Calculated properties

hexagonal Hf₂S(0001)/orthorhombic Mg₂PN₃(100) interface | r²SCAN+rVV10 with HSE06 band edges (remark: this method failed a lab check: a barrier's change between two metals on one substrate) | Schottky barrier Φn: 2.33 eV | Schottky barrier Φp: 2.82 eV
cubic ScPt(110)/cubic RbCaF₃(110) interface, coincidence cell 4 | r²SCAN+rVV10 with HSE06 band edges (remark: this method failed a lab check: a barrier's change between two metals on one substrate) | Schottky barrier Φn: 1.90 eV | Schottky barrier Φp: 6.82 eV
P4/mmm TiAl(110) on P21/c SrBiO3(010) | r²SCAN+rVV10 with HSE06 band edges (remark: this method failed a lab check: a barrier's change between two metals on one substrate) | Schottky barrier Φn: 0.0312 eV | Schottky barrier Φp: 1.06 eV
cubic NdTe(100)/hexagonal WSe₂(0001) interface | r²SCAN+rVV10 with HSE06 band edges (remark: this method failed a lab check: a barrier's change between two metals on one substrate; 4f levels left out) | Schottky barrier Φn: 0.333 eV | Schottky barrier Φp: 1.08 eV